Formula & Space group & Functional & Volume [Å³/atom] \\
\hline
ordered Ga0.5Al0.5P & P3m1 & SCAN & 20.3 \\